LuCo4B4 (P42/n, No. 86) by DFT-r2SCAN => compression modulus 231 GPa